DFT results

With PET-OMat-S (machine-learned potential), we obtain for Ta₂NbC₃ (space group C2/m) (remark: without LO-TO splitting) an ω_max(Γ) of 658 1/cm.